Task: estimate the HSE06 on r2SCAN geometries result for an In atom (bonded to 5 O; 2.59 Å from the defect) at interstitial H (charge +1; as a hydroxyl; nearest metals In at 2.6 Å, In at 2.6 Å, In at 2.8 Å, In at 2.9 Å and In at 3.1 Å) in amorphous In-Ga-Zn oxide (In:Ga:Zn = 3:1:1) (remark: such values missed their lab check, which had only other elements; a learned potential made the glass).
Answer: ¹¹⁵In quadrupole coupling C_Q (eQV_zz/h) -192 MHz

Task: estimate the HSE06 result for tin incorporated on the yttrium sublattice in beta-YF3.
Answer: d_NN(Sn–F) at q = +1 2.03 Å, displacement of Sn from the lattice site in charge state +1 0.04 Å, d_NN(Sn–F) at q = -1 2.41 Å, displacement of Sn from the lattice site in charge state -1 0.09 Å, d_NN(Sn–F) at q = -2 2.39 Å and displacement of Sn from the lattice site in charge state -2 0.38 Å

Task: estimate the HSE06 result for carbon incorporated on the silicon sublattice in β-Si3N4 (space group P63/m, no. 176) (charge +1, spin 1/2, about Cs symmetry, nucleus: N with 2 Si at 1.72 to 1.73 Å, with the most spin).
Answer: p-orbital spin population in the atom's PAW sphere 0.512 electrons

Q: What does r2SCAN+rVV10 give for an O dangling bond (backed by one Si) near the interface of SiO2 on Si(001) (model 2) (3.4 Å into the amorphous SiO2 from interface 2, total charge 0, reaction: O-H + H′2 → O-H′ + HH′) (remark: one path at one site in one model; the same calculation in HSE06 missed its lab check)?
A: The initial-state energy relative to the isolated neutral passivated site and gas-phase H2 is 0.25 eV, the E(TS) w.r.t. isolated passivated site (q = 0) + gas-phase H2 is 2.78 eV and the final-state energy minus the summed energies of the separate neutral passivated site and gas-phase H2 molecule is 0.21 eV.

Task: estimate the HSE06-D3//r2SCAN+rVV10 result for 2,2,6,6-tetramethyl-3,5-heptanedione (enol) adsorbed on amorphous Al2O3 with 7.2 OH per nm² (coverage 0.45 per nm², intact) (remark: not checked against measurements; one small patch, and a learned potential made the glass; the surface is metastable, as it has a lower form).
Answer: E_ads (negative for stable adsorption) -1.47 eV

Task: estimate the r2SCAN on r2SCAN+rVV10 geometries result for an O atom (in C6H18HfN3O3; bonded to C, O and Hf) of the adsorbed product of the step O-Hf(NMe2)3* + O3 → O-Hf(NMe2)2(NMeCH2-OOOH)* (earlier: Hf(NMe2)4 binds at O-H and loses NMe2 as HNMe2) on hydroxylated (-111) face of monoclinic-phase HfO2 bearing 2.3 terminal and 2.3 bridging OH groups per square nanometer (coverage 0.76 per nm²) (remark: the product may have lower forms).
Answer: Bader effective charge of oxygen in the ground state -0.69 e

Task: estimate the harmonic transition-state theory on rev-vdW-DF2 result for CF3C(O)CC(O)O* → CF2C(O)CC(O)O* + F* on Cu(111) (remark: this method missed its lab check on barriers).
Answer: log10(k_f/s⁻¹) at 200 °C 4.4, log10(k_f/s⁻¹) at 300 °C 6.0, log10(k_f/s⁻¹) at 400 °C 7.0 and log10 of the backward rate constant in site⁻¹ s⁻¹ at 300 °C and unit coverages 10.9

Task: estimate the HSE06 on r2SCAN geometries result for the metal with the most spin at an O vacancy (charge +1) in a-In-Zn-O (cation ratio In:Zn = 1:1) (remark: not checked against measurements; a learned potential made the glass; this method's Ga and In couplings were 30 to 70% too small in two measured radicals; the isotropic part lacks core polarization; such forms are almost never the stable ones; most sites may ionize in a larger cell).
Answer: isotropic ¹¹⁵In hyperfine coupling (mean over 14 sites where that is In) 2988 MHz, Fermi-contact term of the ¹¹⁵In hyperfine interaction (lowest value among 14 sites where that atom is In) 1242 MHz, Fermi-contact term of the ¹¹⁵In hyperfine interaction (highest value among 14 sites where that atom is In) 5351 MHz, scatter (1σ) of the isotropic ¹¹⁵In hyperfine coupling (over 14 sites where that is In) 1281 MHz, isotropic ¹¹⁵In hyperfine coupling (mean over the 10 sites where it's bonded to 4 O) 3211 MHz and isotropic ¹¹⁵In hyperfine coupling (mean over the 3 sites where it's bonded to 5 O) 2522 MHz

Q: What does PBE0-D3(BJ)//ωB97X-D3(BJ) give for the electron-attachment-induced cleavage of vapor-phase WBr5 into neutral WBr4 and the atomic bromine anion (remark: not checked against measurements)?
A: The 0 K thermochemical limit for the reaction is -1.17 eV.

Q: What does r2SCAN ΔSCF on r2SCAN+rVV10 geometries give for a C atom (bonded to 3 H and C; one of 3 alike) of intact adsorbed AlEt3 on (0001)-oriented crystalline SiO2 (α-quartz) with 9.7 geminal surface hydroxyls per nm² (coverage 0.70 per nm²) (remark: not checked against measurements)?
A: The C 1s CLS (zero at C attached to 3 H and C in gas-phase AlEt3) is -0.88 eV, the initial-state part of the C 1s shift (relative to C bonded to 3 H and C in gaseous AlEt3) is -0.10 eV and the final-state (screening) part of the C 1s shift (relative to C bonded to 3 H and C in gaseous AlEt3) is -0.78 eV.

Q: What does r2SCAN give for an O atom (bonded to 2 Ga and 1 Zn; 3.81 Å from the defect) at an O vacancy holding two H (charge 0; as two H on metals; the missing O was bonded to 3 In; nearest metals In at 2.1 Å, In at 2.1 Å, In at 2.1 Å, Ga at 3.2 Å and Zn at 3.7 Å) in amorphous mixed oxide of indium, gallium and zinc in the atomic proportions 1:2:1 (remark: such values missed their lab check; a learned potential made the glass)?
A: The ¹⁷O quadrupole coupling C_Q (eQV_zz/h) is 5.53 MHz and the asymmetry parameter η of the electric field gradient tensor is 0.53.

Q: What does HSE06 give for cubic Sc4Rh7Ge6 (space group Im-3m, no. 229) (r2SCAN structure)?
A: The ballistic-limit conductance per cross-sectional area, current crossing the (001) plane is 0.317 ×10¹⁵ S/m², the ballistic-limit conductance per cross-sectional area, current crossing the (110) plane is 0.330 ×10¹⁵ S/m² and the ballistic-limit conductance per cross-sectional area, current crossing the (111) plane is 0.334 ×10¹⁵ S/m².

Task: estimate the HSE06+rVV10 on r2SCAN+rVV10 geometries result for single Ag atom on suspended single-layer 1T-HfS2 with one V_S in the top face (where it lands from above, in a periodic sheet of 47 atoms) (remark: the spin state depends on the k-mesh).
Answer: HOMO energy relative to the vacuum level on the atom's side -5.01 eV and LUMO energy referenced to vacuum at the atom-bearing face -4.71 eV

Q: What does harmonic transition-state theory on r2SCAN+rVV10//rev-vdW-DF2 give for CH2CNCH(ads) → CHCNCH(ads) + H(ads) on IrAl(110) with mixed Al/Ir termination (remark: the same calculation in rev-vdW-DF2 missed its lab check on barriers)?
A: The log10(k_f/s⁻¹) at 200 °C is 9.6, the log10(k_f/s⁻¹) at 300 °C is 10.2, the log10(k_f/s⁻¹) at 400 °C is 10.6 and the log10 of the backward rate constant in site⁻¹ s⁻¹ at 300 °C and unit coverages is 7.2.

Q: What does RPBE on rescaled rev-vdW-DF2 geometries give for Ta substituting for one Pd atom at a depth of 3.9 Å in Pd(100) (remark: the same calculation in rev-vdW-DF2 missed its lab check on pure metals)?
A: The E_sub (Ta replacing Pd, solid Ta and Pd as references) is -3.01 eV.

Task: estimate the LAK on r2SCAN geometries result for an O atom (bonded to 1 In, 1 Ga and 1 Zn; 2.86 Å from the defect) at an O vacancy holding one H (charge +1; as H on metal; the missing O was bonded to 1 In, 1 Ga and 2 Zn; nearest metals Zn at 2.0 Å, Zn at 2.0 Å, In at 2.5 Å, Ga at 2.9 Å and Ga at 3.2 Å) in amorphous mixed oxide of indium, gallium and zinc in the atomic proportions 3:1:2 (remark: such values missed their lab check; a learned potential made the glass).
Answer: ¹⁷O quadrupole coupling C_Q (eQV_zz/h) 5.02 MHz

Q: What does HSE06-D3//r2SCAN+rVV10 give for atomic Cl adsorbed on amorphous Ta2O5 with 4.7 OH per nm² (coverage 0.79 per nm²) (remark: not checked against measurements; one small patch, and a learned potential made the glass; the surface is metastable, as it has a lower form)?
A: The E_ads (negative for stable adsorption) is -0.72 eV and the adsorption energy referenced to half a gas-phase Cl2 molecule is 0.59 eV.

Q: What does transition-state theory on ωB97M-V//r2SCAN+rVV10 give for the reaction SiCl3CH3(g) → SiCl2CH3* + Cl* (dissociative adsorption; SiCl2CH3 goes to the C atom and Cl to the Si atom) at an atom of a step's edge and a top atom bonded to it (bare Si and bare C) on stepped (000-1) surface of 4H-SiC (bilayer step height), all other surface sites capped by H (2.62 nm² cell) (remark: r2SCAN+rVV10 missed its lab check on barriers)?
A: The log10 of the number of barrier crossings per second per free site from the gas at 1 Torr, 1100 °C is 2.3, the log10 of the number of barrier crossings per second per free site from the gas at 1 Torr, 1350 °C is 2.1, the log10 of the number of barrier crossings per second per free site from the gas at 1 Torr, 1600 °C is 2.0, the log10 of the rate constant in s⁻¹ from the adsorbed state at 1100 °C is 11.1, the log10 of the rate constant in s⁻¹ from the adsorbed state at 1350 °C is 11.2 and the log10 of the rate constant in s⁻¹ from the adsorbed state at 1600 °C is 11.2.

Task: estimate the ωB97M-V/SMD//B3LYP-D4 with no outer waters result for the aqueous conversion of [Zn(HO2)(H2O)5]⁺ (octahedral, singlet, ligand bound by 1 O, protonated at O) to [Zn(H2O2)(OH)(H2O)4]⁺ (octahedral, singlet, ligand bound by 1 OH, protonated at O and coordinated O) (balanced by liquid water; ligand, in any protonation state: peroxide) (remark: not checked against measurements).
Answer: standard Gibbs free energy change at 25 °C 2.7 kJ mol⁻¹

Q: What does r2SCAN+rVV10//rev-vdW-DF2 give for NH2NH adsorbed on Ru(0001) precovered with 1.9 (Cp) per nm² (1.59 nm² cell) (remark: the same calculation in rev-vdW-DF2 missed its lab check on clean surfaces)?
A: The formation energy ΔE_f with respect to gaseous NH3 and H2 is 0.38 eV.

Q: What does r2SCAN-D4//ωB97X-D3(BJ) give for the gas-phase ion-pair formation e⁻ + MgCp(SH) → MgCp⁺ + SH⁻ + e⁻ (remark: not checked against measurements)?
A: The 0 K thermochemical limit for the reaction is 7.95 eV.

Task: estimate the LAK on r2SCAN geometries result for a Ga atom (neighbours O at 1.84, 1.85, 1.89 and 1.97 Å; nearest metal In at 3.15 Å; 7.52 Å from the defect) at an O vacancy (charge +1; the missing O was bonded to 1 In, 1 Ga and 1 Zn; nearest metals Zn at 2.1 Å, In at 2.4 Å, Ga at 2.4 Å, Ga at 2.6 Å and Zn at 3.2 Å) in amorphous mixed oxide of indium, gallium and zinc in the atomic proportions 3:2:1 (remark: not checked against measurements; a learned potential made the glass; the isotropic part lacks core polarization; this form is never the stable one in HSE06).
Answer: ⁶⁹Ga Fermi-contact hyperfine constant 61.1 MHz, ⁶⁹Ga principal HFCC (smallest in magnitude) 57.3 MHz, principal ⁶⁹Ga HFCC (middle in magnitude) 57.6 MHz and ⁶⁹Ga hyperfine coupling A_zz (largest-magnitude principal value) 68.4 MHz

Q: What does optB88-vdW//rev-vdW-DF2 give for CH3NCH2(ads) → CH2NCH2(ads) + H(ads) on NiSi(111) with mixed Ni/Si termination (remark: the same calculation in rev-vdW-DF2 missed its lab check)?
A: The activation energy from the adsorbed reactant is 1.06 eV and the transition-state energy referenced to the vapour-phase reactant is -1.35 eV.

Task: estimate the r2SCAN+rVV10 result for anatase TiO2 with 1 Ba for Ti and 2 Ta for Ti in 16 formula units (lowest arrangement found, stress-free, space group P1, the ideal anatase cell's axes a ≤ b) (remark: not checked against measurements).
Answer: unit cell parameter a 3.786 Å, unit cell parameter b 3.804 Å, unit cell parameter c 10.204 Å, volume per f.u. 36.72 Å^3 and maximum deviation from 90° of the angles between lattice vectors 1.7 degrees